rutile SnO2 (P42/mnm), Zn on Sn's site, charge +2, spin 2, about C2v symmetry, nucleus: O with 1 Zn at 2.08 Å and 2 Sn at 2.19 Å, 2.9 Å from the atom with the most spin, mean of 2 alike by HSE06 (remark: a lower, rearranged state exists) -> ¹⁷O A-tensor eigenvalue of smallest magnitude 19.4 MHz, oxygen-17 hyperfine interaction tensor eigenvalue with the middle absolute value 19.6 MHz, largest-magnitude principal value of the ¹⁷O hyperfine tensor -78.0 MHz, core-polarization contribution to the ¹⁷O isotropic hyperfine coupling constant 28.7 MHz
monoclinic HfO2 (P21/c), Si on Hf's site next to interstitial N, charge +2, spin 1/2, about C1 symmetry, nucleus: O with 1 N at 1.32 Å and 3 Hf at 2.26 to 2.74 Å, 1.32 Å from the atom with the most spin by HSE06 -> ¹⁷O A-tensor eigenvalue of smallest magnitude 6.40 MHz, oxygen-17 hyperfine interaction tensor eigenvalue with the middle absolute value 9.66 MHz, largest-magnitude principal value of the ¹⁷O hyperfine tensor -62.8 MHz, core-polarization contribution to the ¹⁷O isotropic hyperfine coupling constant 16.8 MHz
monoclinic ZrO2 (P21/c), Va_O-Si_Zr associate, charge -1, spin 1/2, on the O site with 3 Zr at a mean 2.09 Å, about C1 symmetry, nucleus: O with 1 Si at 1.72 Å and 2 Zr at 2.11 to 2.15 Å, 1.72 Å from the atom with the most spin by HSE06 -> ¹⁷O A-tensor eigenvalue of smallest magnitude -4.56 MHz, oxygen-17 hyperfine interaction tensor eigenvalue with the middle absolute value -6.29 MHz, largest-magnitude principal value of the ¹⁷O hyperfine tensor -11.5 MHz, core-polarization contribution to the ¹⁷O isotropic hyperfine coupling constant 0.50 MHz
alpha-quartz GeO2, H_i-Hf_Ge associate, charge 0, spin 1/2, about C1 symmetry, nucleus: O with 2 Ge at 1.73 to 1.76 Å, 1.76 Å from the atom with the most spin by HSE06 (remark: this charge is never the stable one) -> ¹⁷O A-tensor eigenvalue of smallest magnitude -21.9 MHz, oxygen-17 hyperfine interaction tensor eigenvalue with the middle absolute value -22.6 MHz, largest-magnitude principal value of the ¹⁷O hyperfine tensor -49.6 MHz, core-polarization contribution to the ¹⁷O isotropic hyperfine coupling constant 6.86 MHz
β-Ga2O3, Pd_Ga, charge -1, spin 1, on the Ga site with 6 O at a mean 2.00 Å, about Cs symmetry, nucleus: O with 2 Ga at 1.80 to 1.89 Å and 1 Pd at 2.16 Å, 2.16 Å from the atom with the most spin, mean of 2 alike by HSE06 -> ¹⁷O A-tensor eigenvalue of smallest magnitude -26.8 MHz, oxygen-17 hyperfine interaction tensor eigenvalue with the middle absolute value -26.9 MHz, largest-magnitude principal value of the ¹⁷O hyperfine tensor -53.8 MHz, core-polarization contribution to the ¹⁷O isotropic hyperfine coupling constant 6.77 MHz
periclase (MgO), Ti_Mg-B_Mg associate, charge 0, spin 3/2, about C1 symmetry, nucleus: O with 1 B at 1.54 Å and 5 Mg at 2.08 to 2.33 Å, 4.44 Å from the atom with the most spin by HSE06 (remark: a state with opposed spins is lower; the ground state is unsure) -> ¹⁷O A-tensor eigenvalue of smallest magnitude -19.4 MHz, oxygen-17 hyperfine interaction tensor eigenvalue with the middle absolute value -19.7 MHz, largest-magnitude principal value of the ¹⁷O hyperfine tensor -25.6 MHz, core-polarization contribution to the ¹⁷O isotropic hyperfine coupling constant 0.98 MHz
wurtzite ZnO (P63mc), N_O-Ag_Zn associate, charge +3, spin 1/2, about Cs symmetry, nucleus: O with 1 N at 1.23 Å, 1.23 Å from the atom with the most spin by HSE06 -> ¹⁷O A-tensor eigenvalue of smallest magnitude -17.6 MHz, oxygen-17 hyperfine interaction tensor eigenvalue with the middle absolute value 34.8 MHz, largest-magnitude principal value of the ¹⁷O hyperfine tensor -116 MHz, core-polarization contribution to the ¹⁷O isotropic hyperfine coupling constant 54.2 MHz
α-Al2O3 (R-3c), Os on Al's site, charge +3, spin 1, about C1 symmetry, nucleus: O with 1 Os at 1.90 Å and 3 Al at 1.91 to 2.10 Å, 1.9 Å from the atom with the most spin by HSE06 -> ¹⁷O A-tensor eigenvalue of smallest magnitude 9.41 MHz, oxygen-17 hyperfine interaction tensor eigenvalue with the middle absolute value -10.4 MHz, largest-magnitude principal value of the ¹⁷O hyperfine tensor -20.6 MHz, core-polarization contribution to the ¹⁷O isotropic hyperfine coupling constant 12.5 MHz